Calculated properties

r2SCAN+rVV10 predicts that NH₂ on a chlorinated rutile TiO₂(110) slab with 2.6 terminal and 2.6 bridging Cl per square nanometre (adsorbed as the whole molecule, 0.87 per square nanometre) has a shortest adsorbate–surface N–Ti distance of 2.14 Å, a shortest donor-H-to-acceptor distance in N-H···Cl hydrogen bonds from the adsorbate of 2.57 Å and a largest change in N-H bond length on adsorption of -0.008 Å.

rev-vdW-DF2 gives Ta(NtBu)(NEt2)3 adsorbed on TiN(111), with a full layer of O in the places of the next N (adsorbed as the whole molecule, 0.68 per square nanometre) (remark: an idealized termination; a bond of the surface opens) a shortest adsorbate–surface N–Ti distance of 2.09 Å.

rev-vdW-DF2 gives aniline adsorbed on bare C54-TiSi2(001) (adsorbed as the whole molecule, 0.64 per square nanometre) (remark: the thin slab distorts; the surface is metastable, as it has a lower form; a bond of the surface opens) a shortest adsorbate–surface N–Ti distance of 2.31 Å.